DFT-PBEsol gives Mo5NbW2 [C2/m] a bulk modulus of 280 GPa.
DFT-PBEsol gives AgAs4Au2Ba4Cu [Imm2] a bulk modulus of 58 GPa.